Simulation summary

a-In–Ga–Zn–O with cation ratio In:Ga:Zn = 1:1:4, O atom (bonded to 1 In, 1 Ga and 2 Zn at 1.87 to 2.17 Å), pristine, quenched model 2 by r2SCAN with semicore states (remark: such values missed their lab check; a learned potential made the glass) → C_Q(¹⁷O) 2.24 MHz
CCHCH2CCCH2CH2CHO* + O* → CCHCH2CCCH2CH2CO* + OH* on Ru(0001) by harmonic transition-state theory on r2SCAN+rVV10//rev-vdW-DF2 (remark: the same calculation in rev-vdW-DF2 missed its lab check on barriers; a lower path, on which other bonds change too, may exist) → lg(k_f/s⁻¹) at 200 °C, site-normalised, unit coverages -4.5, lg(k_f/s⁻¹) at 300 °C, site-normalised, unit coverages -1.4, lg(k_f/s⁻¹) at 400 °C, site-normalised, unit coverages 0.8, log10 of the backward rate constant in site⁻¹ s⁻¹ at 300 °C and unit coverages 0.0
wurtzite gallium nitride (space group P63mc, no. 186), Vac_Ga, charge -2, spin 1/2, about Cs symmetry, nucleus: Ga with 4 N at 1.92 to 1.95 Å, 1.93 Å from the atom with the most spin by HSE06 → C_Q(⁶⁹Ga) -14.5 MHz, quadrupolar asymmetry parameter η_Q 0.54, N↑ − N↓ in the atom's Voronoi cell -0.003 electrons, net s-electron spin within the atom's projector augmented-wave sphere -0.005 electrons, PAW-sphere p spin population of the atom -0.011 electrons, d contribution to the site's PAW-sphere spin magnetisation 0.011 electrons
hydroxylated (0001) surface of wurtzite ZnO with 5.6 bridging OH groups per nm², surface Zn atom (bonded to 3 O, and to C of the adsorbate; 1.0 Å below the adsorbate-free surface's top heavy atom) beside reacted InMe3 (split into C2H6In (on O) and CH3 (on Zn)), surface coverage 0.92 nm⁻² by HSE06 ΔSCF on r2SCAN+rVV10 geometries (remark: its lab check passed, but had no case like this; the slab has an unscreened polarization field; the slab's own field lowers the top's lines by roughly 0.2 eV against the substrate's; other products may be lower) → E_B(Zn 2p3/2) − E_B(substrate Zn 2p3/2) -0.11 eV
β-phase ZrF4(100), reaction ZrBr2* + 2 F* → Zr vacancy + ZrF2Br2(g) at a top Zr atom (originally bonded to 6 F), 1.54 nm^2 surface supercell by ωB97M-V//r2SCAN+rVV10 (remark: not checked against measurements; a state may be metastable) → energy cost of releasing the etch product from the surface into the gas phase 3.32 eV
isolated neutral Cd–Ta atom pair, lowest state found, referenced to the free atoms by scalar-relativistic Hartree-Fock (remark: not checked against measurements) → E_int at R = 0.9 Å 417.8 eV, E_int at R = 1 Å 259.8 eV
Mo(NH3)(PF3)2 on β-Mo2N(001) with both Mo and N atoms in the terminating layer by RPBE//rev-vdW-DF2 (remark: the same calculation in rev-vdW-DF2 missed its lab check; some starts fell apart, so it may be short-lived) → formation energy w.r.t. Mo(s) + HF(g) + PH3(g) + NH3(g) + H2(g) -2.56 eV
InGaZnO4 in a low-density amorphous state at 5.24 g/cm³, O atom (neighbours Ga at 1.79 Å (which has 4 O), Zn at 2.08 Å (4 O), In at 2.21 Å (6 O), In at 2.28 Å (5 O); 2.61 Å from the defect) at interstitial H (charge -1; as H on metal; nearest metals In at 1.8 Å, Zn at 2.0 Å, Zn at 2.4 Å, Zn at 2.5 Å and In at 3.2 Å) by HSE06 on r2SCAN geometries (remark: such values missed their lab check; a learned potential made the glass; usually not the lowest form at this charge) → C_Q(¹⁷O) -4.05 MHz, η_Q 0.26
amorphous SiO2 film surface with an areal OH density of 4.1/nm², reaction MoF6 → MoF5* + F* at a full inhibitor layer of bis(dimethylamino)dimethylsilane (bound by SiMe2(NMe2)2 + H* → SiC4H12N* + C2H7N; 2.1 per nm²), simulation cell cross-section 1.45 nm² by r2SCAN+rVV10 (remark: one patch of a glass that a learned potential made; the slab has a lower form) → r‡(Mo–O) for the reacting atoms 1.97 Å, r‡(F–Si) for the reacting atoms 1.67 Å, r‡(Mo–F) for the reacting atoms 2.20 Å, r‡(O–Si) for the reacting atoms 2.33 Å
cyclo[C(CH2CH3)(Si)CHCHCHCH] ring on Ni-terminated Ni2Si(100), δ phase, axes ordered b < a < c by rev-vdW-DF2 → closest Si(ads)–Ni(surf) contact 2.31 Å, shortest silicon-silicon bond from adsorbate to surface 2.56 Å, closest C(ads)–Ni(surf) contact 2.10 Å, r_max(C–C), adsorbate-internal bonds 1.55 Å, intra-adsorbate C–Si bond length 1.98 Å
a-In–Ga–Zn–O with cation ratio In:Ga:Zn = 1:3:2, O vacancy holding one H (charge 0; as H on metal; the missing O was bonded to 1 Ga and 3 Zn; nearest metals Zn at 1.4 Å, Ga at 1.8 Å, Ga at 3.2 Å, Zn at 3.4 Å and Ga at 3.6 Å) by HSE06 (remark: not checked against measurements; a learned potential made the glass) → energy relative to the average of the two neighboring charge states (positive if this form is never stable) 1.78 eV
gaseous Te(SiMe3)2, name: bis(trimethylsilyl)tellurium by ωB97M-V//ωB97X-D3(BJ) (remark: the ion is at best metastable) → RMS radius of the excess-electron orbital in the relaxed anion 2.5 Å
Si–H bond cleavage in Si(OH)F2-H by HF in aqueous solution, microsolvated by 3 extra waters, 1 mol/L etchant, associative route by PBE0-D3(BJ)/SMD//B3LYP-D4 (remark: this method missed its lab check) → Gibbs free energy barrier at 25 °C (largest rise from the reactants or any preceding minimum) 57.2 kJ mol⁻¹, per-bond log10 TST rate (rate in s⁻¹) for 1 M etchant at T = 25 °C 2.8
substitutional O on the Ta site 0.9 Å below the N-terminated ε-TaN(10-11) surface, O shifts off the site during geometry optimization by BEEF-vdW on rescaled rev-vdW-DF2 geometries (remark: the same calculation in rev-vdW-DF2 missed its lab check on pure metals; a host atom moved far off its site; metastable, as the impurity lies over 1 eV lower away from the site; reference state: metastable, as the impurity lies over 1 eV lower away from the site) → seg. energy (ref. like site at depth 3.3 Å, negative favors this site) -1.95 eV
CHCHCHCHCCHO* + O* → CCHCHCHCCHO* + OH* on Ir(211) by r2SCAN+rVV10//rev-vdW-DF2 (remark: not checked against measurements) → energy of reaction with all species adsorbed separately 0.33 eV
a free-standing (100) film of 6 cation layers cut from polar orthorhombic (Pca21) ZrO2, polar axis c, with 2 HF taken up on each face per 26 Å² cell by r2SCAN+rVV10 (remark: the same calculation in HSE06 missed its lab check; sensitive to the arrangement of H; the k-mesh can miss a band edge) → IE from the bulk valence band edge (two-face mean) 7.61 eV
gas-phase addition MoO2(acac)2 + SiH4 → MoH(O)(SiH3O)(acac)2, acac: acetylacetonate by ωB97X-D3(BJ) → Si–H distance in the product (broken bond) 4.30 Å, Si-H Mayer BO (cleaved bond, product) 0.00, interatomic distance R(Mo-H) of the newly created bond in the product 1.64 Å, Mayer bond order of the new Mo-H bond in the product 0.95, interatomic distance R(Si-O) of the newly created bond in the product 1.63 Å, Mayer bond order of the new Si-O bond in the product 1.12
silicon-I, Tc_Si, charge +1, spin 1, about Td symmetry, nucleus: Tc with 4 Si at 2.41 to 2.42 Å, part of the defect and with the most spin by r2SCAN on HSE06 geometries (remark: transition-metal guests' couplings missed their lab check; not fully relaxed; the orbital term is left out, and may be large) → isotropic ⁹⁹Tc hyperfine coupling a -131 MHz, axial ⁹⁹Tc hyperfine coupling b (A∥ = a + 2b) 0.00 MHz
Bi at the coincidence interface of Cu(111) with Ru(0001), one solute atom per 0.72 nm², matched at 13:12 surface cells, rotated by 16.1°, Ru strained by -2.7% and -2.7% by r2SCAN (remark: not checked against measurements; an idealized interface, with no sites tried inside the Ru; the conductor would break within itself first) → solute free-surface segregation energy, Cu fracture surface vs bulk Cu substitutional site (negative if favourable) -2.78 eV
dissociative attachment process e + CHF2CF2CH2F → H⁻ + CHF2CF2CHF in the gas phase, parent molecule: 1,1,2,2,3-pentafluoropropane by B2GP-PLYP-D3(BJ)//ωB97X-D3(BJ) (remark: not checked against measurements) → thermodynamic threshold energy at 0 K 3.71 eV
alpha-quartz germanium dioxide (space group P3121, no. 152), Li_i by r2SCAN with HSE06 band edges (remark: a lower state may be missing; a further charge may be stable) → highest stable charge state 1 e, lowest stable charge state 0.00 e
gaseous Ir(OMe)2⁻, triplet, anion of: dimethoxoiridium by PBE0-D3(BJ)//ωB97X-D3(BJ) (remark: the singlet is spin-contaminated, so the true gap is probably about twice this) → singlet–triplet splitting ΔE_ST (singlet minus triplet, no ZPE) 0.20 eV
InAl7N8 (space group Cm), Er on In's site, an ordered alloy, with the pure elements as reservoirs by rev-vdW-DF2 with HSE06 band edges (remark: the guest's 4f shell is frozen; not checked against measurements) → E_form (E_F at midgap) -2.17 eV, stable charge state q at midgap E_F 0.00 e
Sc-doped InGaZnO4 (R3m, 25% of Zn sites substituted, 3.1×10²¹ cm⁻³), Ga and Zn ordered into separate layers, periodic impurities in the neutral charge state, lattice vectors from r2SCAN before doping, SOC off by LAK on r2SCAN geometries (remark: not checked against measurements) → Fermi energy measured from the bottom of the conduction band 1.893 eV